Calculated properties

Compound, Space group, Case, Method, Isomer shift (IS) at the Sb site relative to InSb [mm/s], Sb quadrupole coupling constant [mm/s], EFG V_zz (Sb) [×10²¹ V/m²], Electric field gradient asymmetry η at the antimony nucleus
Rh4Ca2Ge3Sb, "P-4m2, no. 115", 121Sb Mössbauer spectrum, DFT-r2SCAN, 1.80, 7.57, -17.3, 0.00
GaFeSbO6, "C2/c, no. 15", 121Sb Mössbauer spectrum, DFT-r2SCAN, 7.78, 3.31, -7.55, 0.72
YSbI6, "C2, no. 5", 121Sb Mössbauer spectrum, r2SCAN+rVV10, -8.44, 0.53, -1.21, 0.32